DFT results

Calculations on VRu2Zn (P4/mmm) (-0.5% uniaxial strain along [110]) with DFT-r2SCAN (remark: without LO-TO splitting) yield a top zone-centre optical mode of 272 1/cm.
With DFT-r2SCAN, we obtain for TiOs2Sn (Fm-3m) a minimum optical phonon frequency ω_min at the Γ point (imaginary modes negative) of 178.4 1/cm.